## glassy InGaZnO4, Zn atom (bonded to 4 O; to 5 O without the defect; 2.42 Å from the defect) at an O vacancy (charge 0; the missing O was bonded to 1 In, 1 Ga and 1 Zn; nearest metals Ga at 1.8 Å, In at 2.1 Å, Zn at 2.4 Å, Ga at 2.8 Å and Ga at 3.2 Å)
LAK on r²SCAN geometries results
remark: such values missed their lab check; a learned potential made the glass; it may ionize in a larger cell
⁶⁷Zn NQCC (C_Q): 42.4 MHz